Simulation summary

With r2SCAN on HSE06 geometries, we obtain for Ga on C's site in C [Fd-3m] (charge 0, spin 1/2, about C3v symmetry, nucleus: C with 4 C at 1.52 to 1.56 Å, 4.17 Å from the atom with the most spin, mean of 3 alike) an integrated spin magnetization in the atom's Voronoi volume of 0.016 electrons.

Calculations on an O atom (bonded to 2 Ga and 1 Zn; 2.33 Å from the defect) at an O vacancy (charge +2; the missing O was bonded to 1 In and 2 Ga; nearest metals Ga at 2.0 Å, In at 2.1 Å, In at 2.8 Å, Ga at 3.0 Å and Ga at 3.1 Å) in amorphous InGaZnO4 (cooled at 270 K/ps) with DFT-r2SCAN (remark: such values missed their lab check; a learned potential made the glass) yield a NQCC C_Q for ¹⁷O of 5.67 MHz and a η (EFG) of 0.88.